Computed values

Ti diffusion along the Σ19 (331)[1-10] symmetric tilt grain boundary in fcc Al by DFT (PBEsol) (remark: the same calculation in r2SCAN missed its lab check) → migration barrier of the pair of substitutional Ti and a vacancy on Al sites (along [1-10]) 1.14 eV, migration barrier of the pair of substitutional Ti and a vacancy on Al sites (along [11-6]) 1.29 eV, migration barrier of the Ti interstitial or interstitialcy (along [1-10]) 0.80 eV, migration barrier of the Ti interstitial or interstitialcy (along [11-6]) 1.18 eV